{"formula": "β-GaSe", "sg": "P63/mmc", "measured": "GaSe (phase not stated): formation enthalpy -158.99 kJ/mol (298 K)", "xc": "LAK", "remark": "doubtful: it includes the strain energy of another functional's geometry", "E_form [eV atom⁻¹]": -0.69}
{"formula": "AlCl3", "sg": "C2/m, #12", "case": "2D form, 1 layer thick", "xc": "PBE+D3(BJ)", "E_form [eV atom⁻¹]": -1.62}
{"formula": "Ti5Zr2HfN4", "sg": "Amm2, #38", "xc": "LDA", "remark": "doubtful: it includes the strain energy of another functional's geometry", "E_form [eV atom⁻¹]": -1.55}
{"formula": "ZrHfBr2Cl6", "sg": "P1, #1", "xc": "MACE-MPA-0+D3(BJ) (machine-learned potential)", "E_form [eV atom⁻¹]": -1.96}